DFT results

dissociation of adsorbed CHC(O)CHCC(C)CC into adsorbed CCC(C)CCHC(C)O and H on Ru(10-11) by harmonic transition-state theory on rev-vdW-DF2 (remark: this method missed its lab check on barriers) -> log10 k<sub>f</sub>(200 °C) in s⁻¹ 8.8, log10 k<sub>f</sub>(300 °C) in s⁻¹ 9.8, log10 k<sub>f</sub>(400 °C) in s⁻¹ 10.5, log10 of the reverse rate constant in s⁻¹ at 300 °C, per site at unit coverages 6.1
elementary step MoCl<sub>4</sub>* → MoCl<sub>3</sub>* + Cl* on B-covered Mo(110) with 23.2 preadsorbed B atoms per nm², supercell area of 1.12 nm² by harmonic transition-state theory on RPBE//rev-vdW-DF2 (remark: an adsorbed state may be short-lived; the barrier may be too low, as DFT didn't follow the whole path; may be too fast, as any rise to the separated fragments isn't counted) -> log10 k<sub>f</sub>(200 °C) in s⁻¹ 5.5, log10 k<sub>f</sub>(300 °C) in s⁻¹ 6.9, log10 k<sub>f</sub>(400 °C) in s⁻¹ 7.8
dissociation of adsorbed CHCHCHCHCO into adsorbed CCHCHCHCO and H on Rh(111) by harmonic transition-state theory on rev-vdW-DF2 (remark: this method missed its lab check on barriers) -> log10 k<sub>f</sub>(200 °C) in s⁻¹ 8.4, log10 k<sub>f</sub>(300 °C) in s⁻¹ 9.3, log10 k<sub>f</sub>(400 °C) in s⁻¹ 9.9, log10 of the reverse rate constant in s⁻¹ at 300 °C, per site at unit coverages 8.4
decomposition of surface-bound CH3CH2C(O)CHCCHC to surface-bound CH3CH2C(O)CHCCC and hydrogen adatom on Ir(211) by harmonic transition-state theory on RPBE//rev-vdW-DF2 -> log10 k<sub>f</sub>(200 °C) in s⁻¹ 5.7, log10 k<sub>f</sub>(300 °C) in s⁻¹ 7.2, log10 k<sub>f</sub>(400 °C) in s⁻¹ 8.2, log10 of the reverse rate constant in s⁻¹ at 300 °C, per site at unit coverages 5.6